Calculated properties

bare non-crystalline InGaZnO4, N atom (in C6H18N3Ti; bonded to 2 C and Ti) of reacted Ti(NMe2)4 (split into C6H18N3Ti (on O and Zn) and C2H6N (on Ga)), coverage 0.86 per nm² by HSE06 ΔSCF on r2SCAN+rVV10 geometries (remark: not checked against measurements; one small patch, and a learned potential made the glass; other products may be lower) → N 1s binding energy minus that of N bonded to 2 C and Ti in gas-phase Ti(NMe2)4 1.83 eV
α-cristobalite SiO2(101) with 4.9 single silanols per nm², band of the skeletal bend at N bonded to two C and Hf (mixed with the Hf-N stretch of N bonded to two C and Hf; rock of CH3 bonded to N; one mode per cell) at the reacting site after the step O-H* + HfCp(NMe2)3 → O-Hf(C5H5)(NMe2)2* + HNMe2, 1.6 nm² cell by DFT (PBEsol) (remark: not checked against measurements; the product may have lower forms) → infrared intensity per cell for polarization perpendicular to the surface 0.3 km/mol